1. (101)-oriented alpha-cristobalite SiO2 with 4.9 Q3 Si-OH surface sites per nm², band of the antisymmetric Mo-Cl stretch of Cl bonded to Mo (one mode per cell) at the reacting site after the step O-MoCl4* + H2S → O-MoCl3(SH)* + HCl (earlier: MoCl5 binds at O-H and loses Cl as HCl), A_cell = 1.6 nm²: rev-vdW-DF2 (remark: such values missed their lab check in r2SCAN+rVV10; the product may have lower forms; less sure, as it couples to atoms that were held) band position (harmonic approximation) 369 cm⁻¹